DFT results

crystal & symmetry & case & functional & remark & areal density of broken bonds [per nm²] & longitudinal modulus along the plane normal [GPa] \\
\hline
InN & P6$_3$mc & cleavage along the (10-10) plane, wurtzite phase, interplanar distance 2.05 Å at the cut, each surface terminated by In and N & r²SCAN & - & 9.9 & 223 \\
Y & P6$_3$/mmc & cleavage along the (01-12) plane, cleaved between atomic layers spaced 1.42 Å apart & r²SCAN & a lower, probably false magnetic state was set aside & 31.7 & 71 \\